First-principles data

1. GdBiO3 (P21/m): r²SCAN magnetic moment per atom 0.00 μB/atom
2. LuCo (I4₁/amd): r²SCAN magnetic moment per atom 0.00 μB/atom
3. K₂CuBi (Cmcm): r²SCAN+rVV10 magnetic moment per atom 0.00 μB/atom
4. Mn2Fe5 (P-1): r²SCAN magnetic moment per atom 1.84 μB/atom
5. Mn₄Ir₂PtGa (Imm2): r²SCAN magnetic moment per atom 0.00 μB/atom
6. Co₆B (P2/c): r²SCAN magnetic moment per atom 1.44 μB/atom
7. SrWBS₅ (P1): r²SCAN magnetic moment per atom 0.00 μB/atom
8. GaSiO2(BO3) (C2/c): r²SCAN magnetic moment per atom 0.00 μB/atom